1. trigonal Pb3Si5C4 (space group No. 156): LAK electronic DOS in a window of about ±0.4 eV centered on the Fermi energy 0.180 states/eV per atom
2. NaTl-type lithium aluminide: r2SCAN (remark: without LO-TO splitting) highest phonon wavenumber at q = 0 (without LO–TO splitting) 364 1/cm